Computed values

diamond cubic silicon (Fd-3m), Sb on a lattice site next to interstitial Si (Sb_Si–Siᵢ), charge 0, spin 1/2, about Cs symmetry, nucleus: Si with 3 Si at 2.30 to 2.34 Å and 1 Sb at 2.45 Å, part of the defect, 2.45 Å from the atom with the most spin | HSE (remark: the isotropic part lacks core polarization) | ²⁹Si A-tensor principal component of least magnitude: 6.30 MHz | middle principal silicon-29 HFC value by magnitude: 8.46 MHz | ²⁹Si principal hyperfine coupling constant of largest magnitude: 10.6 MHz